We ran GGA-PBEsol on the close-packed A-step edge (square microfacet) on the (111) face of NiSi2 (CaF2-type, unreconstructed vicinal (223), 15.4 Å wide terraces terminated by a complete Si-Ni-Si trilayer, stoichiometric monolayer-high step, lowest-energy edge (PBEsol, midpoint of the chemical potential range), least coordinated atom Si (CN = 5)) and found that its relaxation-induced lowering of the step energy E_step per repeat unit along the edge is 248 meV, its total coordination deficit per step period relative to the terraces (r_cut = 2.80 Å) is 2.67, its step-edge repeat length is 3.81 Å and its step height h is 3.11 Å. We ran GGA-PBEsol on the non-close-packed step running along [11-2] on the (111) surface of CoSi2 (C1 (fluorite) structure, non-reconstructed stepped (132) surface, whole Si-Co-Si sandwich outermost, stoichiometric one-layer steps between 7.5 Å terraces, energetically second most favourable edge in PBEsol halfway between the chemical potential limits, edge coordination down to 5 at Si) and found that its relaxation-induced lowering of the step energy E_step per repeat unit along the edge is 89 meV, its total coordination deficit per step period relative to the terraces (r_cut = 2.76 Å) is 4, its step-edge repeat length is 6.51 Å and its step height h is 3.07 Å. We ran GGA-PBEsol on the step edge parallel to [001] between (110) terraces of AlNi (#221) (single-height step on vicinal (210) with 6.1 Å wide terraces, no reconstruction, PBEsol lowest-energy edge at midpoint chemical potentials, minimum coordination number 8 at Al, 0.5 extra Al atoms per repeat unit with respect to the bulk and terraces) and found that its relaxation-induced lowering of the step energy E_step per repeat unit along the edge is 28 meV, its total coordination deficit per step period relative to the terraces (r_cut = 2.98 Å) is 2, its step-edge repeat length is 2.86 Å and its step height h is 2.02 Å. We ran GGA-PBEsol on the step edge parallel to [1-10] between (110) terraces of Mo (#229) (obtained from the unreconstructed stepped (5 5 -2) surface with single-layer steps and 7.8 Å terraces) and found that its relaxation-induced lowering of the step energy E_step per repeat unit along the edge is 351 meV, its total coordination deficit per step period relative to the terraces (r_cut = 3.25 Å) is 4, its step-edge repeat length is 4.42 Å and its step height h is 2.21 Å.